Calculated properties

Compound, Symmetry, Case, Functional, Remark, Result
VHf2S6, "R-3, rhombohedral", at 1 GPa, PBEsol+DMFT, -, largest lasting moment of a d shell in the paramagnet 1.052 μB; largest instantaneous moment of a d shell 1.911 μB; mass enhancement of the quasiparticles 1.950
MgGeS2, "P4/mmm, tetragonal", -, TPSSh, -, volume 18 Å³ per atom
Ge9C, I-4, -, DFT-r2SCAN, -, mean electron mass 0.04 electron masses
Sn2In6Ag2AuCu5, "Fmm2, orthorhombic", -1.2% (010) biaxial strain, DFT-r2SCAN, -, lattice constant a 7.133 Å; lattice constant b 8.563 Å; lattice constant c 19.80 Å; density 9.100 g/cm³; mean distance to the nearest neighbour 2.665 Å; shortest distance from Ag to its first shell of neighbours 2.670 Å
CoRu7Mo2, "P3m1, trigonal", -, DFT-r2SCAN, -, volume 14 Å³ per atom
lithium bismuthate (LiBiO3), "R3c, rhombohedral", -, DFT-PBEsol, -, hole mass (harmonic mean over directions) 1.955 m_e; shear modulus (Hill average) 66.44 GPa; Young's modulus (Hill average) 162.2 GPa; elastic constant C11 177.4 GPa; elastic constant C12 47.44 GPa
C10H6Te2, "P-1, triclinic", -, HSE06+D3, -, mean electron mass 1.75 electron masses
Zn4HgS2Te3, "R3m, rhombohedral", -, DFT-PBEsol, without LO-TO splitting, top optical phonon 318 cm⁻¹
ScBr2I, "C2/m, monoclinic", +1.2% (001) biaxial strain, DFT-r2SCAN, -, hole mass (harmonic mean over directions) 0.862 m_e
AlInB2P4, "P3m1, trigonal", -, HSE12, -, calculated smallest direct gap 0.828 eV
Pd2HfSe6, "C2/m, monoclinic", +1% (010) biaxial strain, r2SCAN+rVV10, -, "energy relative to the unstrained cell 0.978 meV/atom; mean in-plane stress, positive in tension 0.679 GPa"
Pd6MnHf, "P4/mmm, tetragonal", -, PET-OMat-S (machine-learned potential), -, lowest optical phonon at the zone centre (negative if imaginary) 97.52 cm⁻¹